SbSe (space group Imm2) was studied in r2SCAN+rVV10, where its N_5s(E_F) of Sb in states/(eV·Sb atom) equals 0.004, its N_5p(E_F) of Sb in states/(eV·Sb atom) equals 0.033 and its N_4p(E_F) of Se in states/(eV·Se atom) equals 0.026.

Y₄Pt₂In₅ (space group P2/m) was studied in DFT (r2SCAN), where its N_4d(E_F) of Y in states/(eV·Y atom) equals 0.77, its N_5d(E_F) of Pt in states/(eV·Pt atom) equals 0.13, its N_5s(E_F) of In in states/(eV·In atom) equals 0.038 and its N_5p(E_F) of In in states/(eV·In atom) equals 0.40.

NbIr₄Zn₃ (space group P4/mmm) was studied in DFT (r2SCAN), where its N_4d(E_F) of Nb in states/(eV·Nb atom) equals 0.29, its N_5d(E_F) of Ir in states/(eV·Ir atom) equals 0.25 and its N_3d(E_F) of Zn in states/(eV·Zn atom) equals 0.011.

Within DFT (r2SCAN), Ca₃Pd₂Zn₄ (space group C2/m) is found to have a N_3d(E_F) of Ca in states/(eV·Ca atom) of 0.55, a N_4d(E_F) of Pd in states/(eV·Pd atom) of 0.16 and a N_3d(E_F) of Zn in states/(eV·Zn atom) of 0.007.

Within r2SCAN+U, double perovskite Ba₂NiOsO₆ is found to have a N_5d(E_F) of Ba in states/(eV·Ba atom) of 0.096, a N_3d(E_F) of Ni in states/(eV·Ni atom) of 0.045, a N_5d(E_F) of Os in states/(eV·Os atom) of 2.56 and a N_2p(E_F) of O in states/(eV·O atom) of 0.50.

Ir2PdGa3 (space group P4/mmm) was studied in DFT (r2SCAN), where its N_5d(E_F) of Ir in states/(eV·Ir atom) equals 0.20, its N_4d(E_F) of Pd in states/(eV·Pd atom) equals 0.15, its N_4s(E_F) of Ga in states/(eV·Ga atom) equals 0.077 and its N_4p(E_F) of Ga in states/(eV·Ga atom) equals 0.12.

In₄Sn (space group C2/m) was studied in DFT (r2SCAN), where its N_5s(E_F) of In in states/(eV·In atom) equals 0.12, its N_5p(E_F) of In in states/(eV·In atom) equals 0.28, its N_5s(E_F) of Sn in states/(eV·Sn atom) equals 0.093 and its N_5p(E_F) of Sn in states/(eV·Sn atom) equals 0.40.

V₂MnPd₆ (space group C2/m) was studied in DFT (r2SCAN), where its N_3d(E_F) of V in states/(eV·V atom) equals 2.03, its N_3d(E_F) of Mn in states/(eV·Mn atom) equals 0.34 and its N_4d(E_F) of Pd in states/(eV·Pd atom) equals 0.43.